NiBi2 on AlGaSb2(110) by r²SCAN with HSE06 band edges (remark: this method failed its lab check) → ΦBn 0.57 eV, ΦBp 0.28 eV
a-BeZrO3/GaN stack by r²SCAN (remark: a learned potential made the glass) → insulator density 4.418 g/cm^3, gate dielectric optical permittivity ε_opt 3.886
CuBr(100) with a ZnGeAs2(100) overlayer, coincidence cell 2 by r²SCAN+rVV10 with HSE06 band edges (remark: not checked against measurements) → VBO (ZnGeAs2 − CuBr) 0.37 eV, CBO (ZnGeAs2 − CuBr) -0.80 eV
Si0.03125Ge0.96875/AlAs0.75Sb0.25 heterostructure, coherently strained to (110)-oriented Ge by HSE06+SOC (remark: this method failed a lab check: barrier for electrons) → CBO (AlAs0.75Sb0.25 − Si0.03125Ge0.96875) -0.197 eV
In0.0625Ga0.9375As0.6875P0.3125/GaAs0.75Sb0.25 heterostructure, coherently strained to (001)-oriented GaAs by HSE06+SOC → CBO (GaAs0.75Sb0.25 − In0.0625Ga0.9375As0.6875P0.3125) -0.060 eV, VBO (In0.0625Ga0.9375As0.6875P0.3125 − GaAs0.75Sb0.25) -0.473 eV, calculated Eg(In0.0625Ga0.9375As0.6875P0.3125) 1.474 eV, calculated Eg(GaAs0.75Sb0.25) 0.941 eV
lead occupying Ge or Si lattice sites at the interface of germanium on (001)-oriented silicon, 0.84×10¹⁴ per cm² by r²SCAN → E_seg (from bulk Si) -0.05 eV, E_seg (from bulk Ge) -0.01 eV, change in the band-edge discontinuities (Ge side minus Si side) -0.01 eV
a-HfO2 covered by crystalline Nb3Cd, interfacial oxygen 2 nm⁻² by r²SCAN with HSE06 band edges (remark: a learned potential made the glass; doubtful) → ΦBp 4.171 eV
film of SrH2(001) on orthorhombic BaTiO3(100) by r²SCAN+rVV10 → ideal work of separation (W_sep) 1.64 J/m2, shortest interatomic distance across the interface 1.77 Å, dipole-induced potential shift at the interface 0.08 eV